At the r²SCAN+rVV10 level, a neutral Bi atom on Si's site in clean Si(001)-2×1, with its top layer of Sb (2.36 nm² cell) (remark: this method missed its lab check; includes a rearrangement of the surface) shows an E_seg(9→2), negative = favourable of -0.58 eV, an E_seg(9→3), site below a dimer row, negative = favourable of 0.22 eV and a segregation energy from the ninth to the fourth atomic layer (under a dimer row), negative if favourable of 0.17 eV.